Calculated properties

[HSE06 with independent particles, at long wavelengths] thallium strontium telluride Tl₂SrTe₂ in R3̄m, wavelength: 589: long-wave refractive index by independent particles on HSE06's bands = 2.90, long-wave birefringence by independent particles on HSE06's bands = 0.073
[HSE06 with independent particles, at long wavelengths] ordered Cs₀.₅K₀.₅Se in Pmc2₁, wavelength: 450: long-wave refractive index by independent particles on HSE06's bands = 2.07, long-wave birefringence by independent particles on HSE06's bands = 0.270
[HSE06 with independent particles, at long wavelengths] Cs₂LiAlAsP in C2/m, wavelength: 450: long-wave refractive index by independent particles on HSE06's bands = 2.51, long-wave birefringence by independent particles on HSE06's bands = 0.112
[HSE06 with independent particles, at long wavelengths] sodium praseodymium telluride NaPrTe₂ in R3̄m, wavelength: 400: long-wave refractive index by independent particles on HSE06's bands = 2.60, long-wave birefringence by independent particles on HSE06's bands = 0.148